First-principles data

Crystal & Case & Method & Remark & C_Q (e²qQ/h) of ¹⁷O [MHz] \\
\hline
InGaZnO$_{4}$ in the amorphous phase & O atom (bonded to 2 Ga and 1 Zn; 3.67 Å from the defect) at interstitial H (charge -1; as a hydroxyl; nearest metals Zn at 2.3 Å, Ga at 2.3 Å, Ga at 2.5 Å, Ga at 2.6 Å and Zn at 2.9 Å) & HSE06 on r2SCAN geometries & such values missed their lab check; a learned potential made the glass; it may ionize in a larger cell; metals trap two of the electrons, and in HSE06 such forms are almost never as stable as charge +1 & 5.58 \\